Computed values

When RbNaMgCl4 (P21/c) is calculated with r²SCAN, the net moment is 0.00 μB/atom.
We ran r²SCAN on Ca<sub>3</sub>Y<sub>2</sub>Cu<sub>5</sub>O<sub>10</sub> (calcium yttrium copper oxide) (P4/mmm) (wavelength: 633, thickness: 10) and found that its redness a* is 3, its yellowness b* is -6, its chroma C* is 7, its share of sunlight that a flat surface absorbs is 58 %, its transmittance of daylight through a film 10 nm thick is 86 % and its width of the hyperbolic range of photon energy is 1.52 eV.
We ran r²SCAN on the (101) facet of As<sub>4</sub>BCuSi<sub>2</sub> (I-4) (remark: may be polar) and found that its surface energy is 0.93 J/m2.
We ran r²SCAN+rVV10 on SrPb2SeS2 (Immm) and found that its energy of formation is -1.26 eV/atom.
When Zn2AlO2N (Cmc21) is calculated with r²SCAN, the density is 5.00 g/cm³, the energy above competing phases is 10 meV/atom and the cohesive energy is 4.53 eV/atom.
We ran Boltzmann equation in r²SCAN on O<sub>2</sub>Si (C2/c) (temperature: 300) and found that its mean width of the phonons, as a share of their frequency, in r2SCAN at 300 K is 1.1 % and its share of the lattice thermal conductivity that is tunnelling between modes at 300 K by the Boltzmann equation in r2SCAN is 9.00 %.
We ran r²SCAN on Fe<sub>2</sub>Co<sub>7</sub>Al<sub>2</sub>B<sub>8</sub> (iron cobalt aluminum boride) (Imm2) and found that its volume is 8.5 Å³/atom.
When TiNb2B (Pmmn) (spin-orbit: if heavy) is calculated with r²SCAN with the coupling to phonons, the Sommerfeld coefficient γ in r2SCAN, with any correction for spin-orbit coupling is 17.49 mJ/(mol K²).
We ran r²SCAN+rVV10 on As<sub>3</sub>GaMgSi (Cc) and found that its bulk modulus is 69 GPa.
We ran r²SCAN on intermetallic Rb<sub>14</sub>Cu<sub>30</sub>Au<sub>15</sub> (P4/mmm) and found that its volume is 22.5 Å³/atom.
When Bi<sub>2</sub>SiTe<sub>4</sub> (R-3m) is calculated with r²SCAN, of the electrons alone, at long wavelengths, the birefringence is 1.207 and the refractive index is 5.782.
We ran Boltzmann equation in the hybrid HSE06 on MnPtO<sub>4</sub> (manganese platinum oxide) (P2/m) (temperature: 300) (remark: without scattering by spins) and found that its mean lattice thermal conductivity in HSE06 at 300 K is 42.3 W/(m K), its lattice thermal conductivity in its worst direction at 300 K by the Boltzmann equation in HSE06 is 27.06 W/(m K) and its ratio of the best direction's lattice thermal conductivity to the worst's at 300 K by the Boltzmann equation in HSE06 is 2.48.
When the (130) surface of orthorhombic Ga2Se3 (Imm2) is calculated with r²SCAN+rVV10, the surface energy is 0.49 J/m2.
When Ba<sub>2</sub>RuC<sub>18</sub>H<sub>18</sub>Cl<sub>6</sub> (P-3) is calculated with r²SCAN+rVV10, the density is 2.71 g/cm³, the energy above competing phases is 80 meV/atom and the cohesive energy is 4.94 eV/atom.
When the (112) facet of intermetallic Li<sub>5</sub>CuBi<sub>2</sub> (P-4m2) is calculated with r²SCAN, the surface energy is 0.48 J/m2.
We ran r²SCAN+U, by a search for non-collinear orders on GeMnO<sub>6</sub>Sn (P312) and found that its net moment with spins free to turn is 0.00 μB per formula unit.
We ran r²SCAN on SrHfO<sub>3</sub> (strontium hafnium oxide) (Pnma) and found that its volume is 13.7 Å³/atom.
When MnB4 (P63/mmc) is calculated with r²SCAN, the energy of formation is -0.13 eV/atom.
When the (10-14) surface of YInAl (P63/mmc) is calculated with r²SCAN, the work function is 3.77 eV.
When K5Re(CN)6 (C2/m) is calculated with r²SCAN+rVV10, the density is 2.83 g/cm³, the energy above competing phases is -72 meV/atom and the cohesive energy is 5.39 eV/atom.
When CsNiO<sub>2</sub> (cesium nickel oxide) (C2/m) (temperature: 300) is calculated with Boltzmann equation in the hybrid HSE06, the mean width of the phonons, as a share of their frequency, at 300 K by the Boltzmann equation in HSE06 is 6.05 % and the share of the lattice thermal conductivity that is tunnelling between modes at 300 K by the Boltzmann equation in HSE06 is 4.99 %.
When spinel Co<sub>2</sub>MgO<sub>4</sub> (temperature: 300) is calculated with Boltzmann equation in PET-MAD, on a structure that the potential relaxed and DFT didn't, the share of the lattice thermal conductivity that is tunnelling between modes at 300 K by the Boltzmann equation in a learned potential is 1.49 %, the share of the heat-carrying phonons' scattering that is by four-phonon collisions at 300 K by the Boltzmann equation in a learned potential is 1.9 %, the free path beyond which half of the heat is carried at 300 K by the Boltzmann equation in a learned potential is 202.3 nm, the lattice thermal conductivity along a at 300 K by the Boltzmann equation in a learned potential is 73.74 W/(m K), the lattice thermal conductivity along b at 300 K by the Boltzmann equation in a learned potential is 73.74 W/(m K) and the lattice thermal conductivity along c at 300 K by the Boltzmann equation in a learned potential is 73.74 W/(m K).
We ran HSE on ordered MoTe<sub>1.25</sub>Se<sub>0.75</sub> (Cm) and found that its computed least direct gap is 1.55 eV and its computed band gap with spin-orbit coupling is 1.28 eV.
When the (110) facet of CdGa<sub>2</sub>SnP<sub>4</sub> (cadmium gallium tin phosphide) (I-4) is calculated with r²SCAN+rVV10 (remark: may be polar), the surface energy is 0.97 J/m2.